Calculated properties

crystal  system  theory  remark  result
crystalline GaSb (F-43m) containing 6.25 Mg_Ga impurities per hundred Ga sites (1.1×10²¹ cm⁻³)  periodic doping, neutral charge state, lattice vectors held at pristine r2SCAN+rVV10 values, SOC off  r2SCAN meta-GGA  not checked against measurements  EV(doped) − EV(undoped) with the host cores aligned 0.086 eV; spectral weight retained by the valence band edge 97 %; Mg contribution to the valence band maximum 0.5 %; EC(doped) − EC(undoped) with the host cores aligned 0.159 eV; Bloch character retained by the conduction band edge 86 %; Mg-projected weight of the conduction-band edge 0.3 %
InN (P63mc) with Te on 6.25% of the N sites (2.0×10²¹ cm⁻³)  periodic array of neutral dopants, at the undoped r2SCAN lattice, no spin-orbit coupling  r2SCAN meta-GGA  not checked against measurements  EV(doped) − EV(undoped) with the host cores aligned 0.172 eV; spectral weight retained by the valence band edge 61 %; Te contribution to the valence band maximum 25 %
BAs (F-43m) with Sn on 3.12% of the B sites (1.1×10²¹ cm⁻³)  periodic array of neutral dopants, at the undoped r2SCAN lattice, no spin-orbit coupling  TASK on r2SCAN geometries  not checked against measurements  EV(doped) − EV(undoped) with the host cores aligned 0.007 eV; spectral weight retained by the valence band edge 96 %; Sn contribution to the valence band maximum 2.9 %; EC(doped) − EC(undoped) with the host cores aligned -0.125 eV; Bloch character retained by the conduction band edge 96 %; Sn-projected weight of the conduction-band edge 4.9 %
F-43m 3C-SiC with 1.56% O occupancy of the Si site (7.6×10²⁰ cm⁻³)  periodic impurities in the neutral charge state, lattice vectors from r2SCAN before doping, defect point group C2v, SOC off  LAK on r2SCAN geometries  not checked against measurements  EV(doped) − EV(undoped) with the host cores aligned 0.018 eV; spectral weight retained by the valence band edge 89 %; O contribution to the valence band maximum 3.6 %; VBM exchange splitting ΔEex (minority − majority) 0.024 eV; EC(doped) − EC(undoped) with the host cores aligned 0.089 eV; Bloch character retained by the conduction band edge 95 %
germanium-doped anatase TiO2 (I41/amd), 6.25% Ti-site substitution, 1.8×10²¹ cm⁻³  neutral dopants in a periodic supercell, undoped r2SCAN lattice parameters, without SOC  HSE06 on r2SCAN geometries  not checked against measurements  EV(doped) − EV(undoped) with the host cores aligned 0.015 eV; spectral weight retained by the valence band edge 99 %; Ge contribution to the valence band maximum 0.0 %; EC(doped) − EC(undoped) with the host cores aligned 0.084 eV; Bloch character retained by the conduction band edge 89 %; Ge-projected weight of the conduction-band edge 0.0 %
crystalline GaP (F-43m) containing 6.25 Zn_Ga impurities per hundred Ga sites (1.5×10²¹ cm⁻³)  neutral dopants in a periodic supercell, undoped r2SCAN lattice parameters, without SOC  LAK on r2SCAN geometries  not checked against measurements  EV(doped) − EV(undoped) with the host cores aligned 0.156 eV; spectral weight retained by the valence band edge 96 %; Zn contribution to the valence band maximum 3.9 %; EC(doped) − EC(undoped) with the host cores aligned 0.125 eV; Bloch character retained by the conduction band edge 99 %; Zn-projected weight of the conduction-band edge 2.0 %
Ge (Fd-3m) doped with 1.56 at.% substitutional V (6.8×10²⁰ cm⁻³)  periodic dopants in charge state q = 0, undoped lattice parameters from r2SCAN, w/o SOC, CB edge taken as Ec(L)  TASK on r2SCAN geometries  not checked against measurements  EV(doped) − EV(undoped) with the host cores aligned -0.092 eV; spectral weight retained by the valence band edge 81 %; V contribution to the valence band maximum 9.2 %; VBM exchange splitting ΔEex (minority − majority) 0.209 eV; EC(doped) − EC(undoped) with the host cores aligned 0.092 eV; Bloch character retained by the conduction band edge 88 %
chlorine-doped γ-InSe, R3m, with Cl substituting for 2% of the Se atoms (3.4×10²⁰ /cm³)  bulk layered crystal, periodic array of neutral dopants, site bound to 3 In within the top half of its layer (z axis), at the pristine r2SCAN+rVV10 lattice, spin-orbit coupling not included  TASK on r2SCAN+rVV10 geometries  not checked against measurements  EV(doped) − EV(undoped) with the host cores aligned -0.037 eV; spectral weight retained by the valence band edge 98 %; Cl contribution to the valence band maximum 0.3 %; EC(doped) − EC(undoped) with the host cores aligned -0.067 eV; Bloch character retained by the conduction band edge 97 %; Cl-projected weight of the conduction-band edge 1.2 %
GaAlAs2 (P-4m2) with Si on 3.12% of the Ga sites (3.4×10²⁰ cm⁻³)  ordered alloy, periodic array of neutral dopants, at the undoped r2SCAN lattice, no spin-orbit coupling  TASK on r2SCAN geometries  not checked against measurements  EV(doped) − EV(undoped) with the host cores aligned -0.019 eV; spectral weight retained by the valence band edge 99 %; Si contribution to the valence band maximum 0.1 %; EC(doped) − EC(undoped) with the host cores aligned -0.071 eV; Bloch character retained by the conduction band edge 95 %; Si-projected weight of the conduction-band edge 4.3 %
bulk GaAs (F-43m) in which 3.12% of the arsenic sites are occupied by phosphorus (impurity density 6.9×10²⁰ cm⁻³)  neutral dopants in a periodic supercell, undoped r2SCAN lattice parameters, without SOC  HSE06 on r2SCAN geometries  not checked against measurements  EV(doped) − EV(undoped) with the host cores aligned -0.014 eV; spectral weight retained by the valence band edge 100 %; P contribution to the valence band maximum 1.9 %; EC(doped) − EC(undoped) with the host cores aligned -0.004 eV; Bloch character retained by the conduction band edge 100 %; P-projected weight of the conduction-band edge 1.8 %
2H-WSe2 (P63/mmc) with Te on 1% of the Se sites (3.2×10²⁰ cm⁻³)  bulk layered crystal, periodic array of neutral dopants, at the undoped r2SCAN+rVV10 lattice, no spin-orbit coupling  r2SCAN on r2SCAN+rVV10 geometries  not checked against measurements  EV(doped) − EV(undoped) with the host cores aligned 0.000 eV; spectral weight retained by the valence band edge 100 %; Te contribution to the valence band maximum 0.3 %; EC(doped) − EC(undoped) with the host cores aligned -0.007 eV; Bloch character retained by the conduction band edge 99 %; Te-projected weight of the conduction-band edge 0.5 %
HfS2 (P-3m1) with Re on 4.17% of the Hf sites (6.2×10²⁰ cm⁻³)  bulk layered crystal, periodic array of neutral dopants, at the undoped r2SCAN+rVV10 lattice, no spin-orbit coupling  TASK on r2SCAN+rVV10 geometries  not checked against measurements  EV(doped) − EV(undoped) with the host cores aligned 0.002 eV; spectral weight retained by the valence band edge 92 %; Re contribution to the valence band maximum 1.8 %; VBM exchange splitting ΔEex (minority − majority) 0.005 eV; EC(doped) − EC(undoped) with the host cores aligned -0.040 eV; Bloch character retained by the conduction band edge 69 %
AlAs (F-43m) with C on 1.56% of the Al sites (3.4×10²⁰ cm⁻³)  periodic array of neutral dopants, at the undoped r2SCAN lattice, no spin-orbit coupling  r2SCAN meta-GGA  not checked against measurements  EV(doped) − EV(undoped) with the host cores aligned 0.011 eV; spectral weight retained by the valence band edge 99 %; C contribution to the valence band maximum 0.2 %; VBM exchange splitting ΔEex (minority − majority) 0.005 eV; EC(doped) − EC(undoped) with the host cores aligned -0.010 eV; Bloch character retained by the conduction band edge 96 %
W-site-doped 2H-WSe2 (P63/mmc) with an atomic ratio Mo/(W + Mo) of 4.17% (6.7×10²⁰ cm⁻³)  non-SOC calculation, bulk layered phase, ordered array of charge-neutral dopants, undoped lattice constants from r2SCAN+rVV10  TASK on r2SCAN+rVV10 geometries  not checked against measurements  EV(doped) − EV(undoped) with the host cores aligned -0.004 eV; spectral weight retained by the valence band edge 100 %; Mo contribution to the valence band maximum 4.1 %; EC(doped) − EC(undoped) with the host cores aligned -0.013 eV; Bloch character retained by the conduction band edge 98 %; Mo-projected weight of the conduction-band edge 11 %
magnesium-doped c-BN (F-43m) (Mg on 6.25% of B sites, 5.3×10²¹ Mg atoms per cm³)  neutral dopants in a periodic supercell, undoped r2SCAN lattice parameters, without SOC  TASK on r2SCAN geometries  not checked against measurements  EV(doped) − EV(undoped) with the host cores aligned 0.329 eV; spectral weight retained by the valence band edge 76 %; Mg contribution to the valence band maximum 2.5 %; EC(doped) − EC(undoped) with the host cores aligned 0.111 eV; Bloch character retained by the conduction band edge 95 %; Mg-projected weight of the conduction-band edge 3.9 %
tellurium-doped 4H-SiC (P6_3mc) with [Te_C] = 3.8×10²⁰ cm⁻³ (0.781% of that sublattice)  ordered neutral dopant array, h-type site with 4 silicon neighbours, undoped r2SCAN cell, mirror (m) site symmetry, no spin-orbit coupling  r2SCAN meta-GGA  not checked against measurements; another form is close in energy, and other methods may prefer it  EV(doped) − EV(undoped) with the host cores aligned 0.023 eV; spectral weight retained by the valence band edge 95 %; Te contribution to the valence band maximum 7.6 %; EC(doped) − EC(undoped) with the host cores aligned -0.025 eV; Bloch character retained by the conduction band edge 81 %; Te-projected weight of the conduction-band edge 1.5 %
crystalline SiGe (F-43m) containing 6.25 Be_Ge impurities per hundred Ge sites (1.5×10²¹ cm⁻³)  non-SOC calculation, ordered alloy host at its undoped r2SCAN lattice constants, periodic neutral impurity array  HSE06 on r2SCAN geometries  not checked against measurements  EV(doped) − EV(undoped) with the host cores aligned 0.306 eV; spectral weight retained by the valence band edge 96 %; Be contribution to the valence band maximum 4.9 %; EC(doped) − EC(undoped) with the host cores aligned 0.132 eV; Bloch character retained by the conduction band edge 97 %; Be-projected weight of the conduction-band edge 0.7 %